Simulation summary

[vdW-DF-C09] HfNF (F-43m): bulk modulus = 207 GPa